Computed values

[ωB97M-V/SMD//B3LYP-D4] aqueous cleavage of the Si-Ge bond of Si(OH)-Ge at a corner of a ten-atom cage cut from silicon and capped with H, as on a (111) face, with Si elsewhere (a cluster model of SiGe) by HF2⁻, explicit solvation by 3 further H2O, 1 mol dm⁻³ etchant, by an associative mechanism (remark: this method missed its lab check; no saddle was found, so a constrained structure stands in for it): electronic energy of TS2 (Si-Ge bond cleavage) relative to the separated reactants = -10.0 kJ/mol
[ωB97M-V/SMD//B3LYP-D4] wet chemical oxidation of the Al-N bond in AlN (cluster model Al(OH)₂(H₂O)-NH₂) by aqueous Br₂, 3 more waters included explicitly, 1 mol dm⁻³ etchant, oxidation proceeds stepwise (remark: this method missed its lab check; no saddle was found, so a constrained structure stands in for it; includes the metal's uptake of water; the metal may hold too few waters): electronic energy change from the separated reactants to the second transition state, in which the Br–Br bond is cleaved = -50.8 kJ/mol
[ωB97M-V/SMD//B3LYP-D4] reaction of In(OH)F(H₂O)–NHIn(OH)₂(H₂O) (model compound for InN) with HF and the H₃O⁺ ion that cleaves the In–N linkage in water, pathway with the new ligand coordinating to the metal first, 3 additional explicit waters, preformed etchant complex at 1 mol/L (remark: this method missed its lab check; includes the metal's uptake of water; the metal may hold too few waters; forms with a further bridge, which can be much lower, were left out): electronic energy of the second transition state relative to the separated reactants (In-O forms, In-N breaks and H transfer) = -133.7 kJ/mol
[ωB97M-V/SMD//B3LYP-D4] wet-etch reaction in which aqueous NH₂O⁻ breaks the Ge-Ge bond of germanium modeled as a Ge(GeH₃)₂(OH)-GeH₃ cluster, explicit solvation by 3 further H2O, 1 mol dm⁻³ etchant, by an associative mechanism (remark: this method missed its lab check; no saddle was found, so a constrained structure stands in for it): electronic energy change from the separated reactants to the second transition state, in which the Ge–Ge bond is cleaved = -4.4 kJ/mol
[ωB97M-V/SMD//B3LYP-D4] Si-H cleavage, SiH(GeH₃)₂-H cluster for SiGe, water assisted by NH₃, aqueous, explicit solvation by 3 further H2O, 1 mol dm⁻³ etchant, by an associative mechanism (remark: this method missed its lab check; no saddle was found, so a constrained structure stands in for it): electronic energy of TS2 (Si-H bond cleavage) relative to the separated reactants = 56.7 kJ/mol